Simulation summary

compound  symmetry  method  harmonic average of the effective mass of holes over crystal directions [m_0]
C6Al2Cl10N2S4  P-1, no. 2  LDA  2.334